Simulation summary

* a-InGaO (In:Ga = 1:5), Ga atom (bonded to 4 O; 3.81 Å from the defect) at interstitial H (charge -1; as a hydroxyl; nearest metals Ga at 2.5 Å, In at 2.7 Å, Ga at 2.7 Å, Ga at 2.9 Å and Ga at 2.9 Å): LAK on r²SCAN geometries (remark: such values missed their lab check; a learned potential made the glass; metals trap two of the electrons, and in HSE06 such forms are almost never as stable as charge +1) quadrupole coupling C_Q of ⁷¹Ga 13.4 MHz